First-principles data

Calculations on the reaction O-H* + HfCpCl3 → O-HfCl3* + CpH (HfCpCl3 = trichloro(cyclopentadienyl)hafnium) at a full inhibitor layer of bis(dimethylamino)dimethylsilane (bound by SiMe2(NMe2)2 + H* → SiC4H12N* + C2H7N; 1.7 per nm²) on a-HfO2 (6.7 OH/nm²) (surface cell area 1.19 nm², p = 10 Pa) with transition-state theory on r2SCAN+rVV10 (remark: not checked against measurements; one patch of a glass that a learned potential made; with estimated vibrations) yield a log10(r_net / s⁻¹) per site at 150 °C, competing reactions neglected of -9.4, a log10(r_net / s⁻¹) per site at 250 °C, competing reactions neglected of -8.0 and a log10(r_net / s⁻¹) per site at 350 °C, competing reactions neglected of -7.0.
Calculations on an anatase cell of 8 TiO2 units with 1 Ca and 2 Ta occupying Ti positions (lowest-energy arrangement identified, zero stress, space group P1, ideal anatase setting with a ≤ b, monodomain, clamped (constant-strain) response at 0 K) with r2SCAN+rVV10 with PBEsol's Born charges and ε∞ (remark: this method missed its lab check; the cell is polar, so this may be a frozen ferroelectric's response) yield a minimum eigenvalue of the total (electronic + ionic) dielectric tensor of 20.2, a middle eigenvalue of ε_static of 37.4 and a largest principal static dielectric constant of 53.5.